First-principles data

GdScO3 (#156) by DFT-PBEsol => mh* (harmonic average over directions) 0.965 m_0, largest local magnetic moment (spin contribution) 6.766 μ_B
Bi2SbTe3 (#164) by rSCAN => electronic DOS g(EF) 0.523 states/eV per atom
AlPN2 (R3m) by DFT (LDA) => mh* (harmonic average over directions) 0.459 m_0
PbHgTe2 (R-3m), at 4 GPa by PET-OMat-S (machine-learned potential) => volume per atom 30 Å^3/atom
Te3MoO12 (#65) by DFT (LDA) (remark: doubtful) => N(E) within ~0.4 eV of EF 0.088 states/eV per atom
K6CdCl8 (#225) by DFT-PBEsol (remark: doubtful: it includes the strain energy of another functional's geometry) => formation energy per atom -1.8 eV/atom
Mn3Fe2Ni5 (P4/mmm) by PET-OMat-S (machine-learned potential) => minimum optical phonon frequency ω_min at the Γ point (imaginary modes negative) 82.66 cm⁻¹
PbSi7C8 (#156), P = 12 GPa by MACE-MPA-0+D3(BJ) (machine-learned potential) => volume per atom 11 Å^3/atom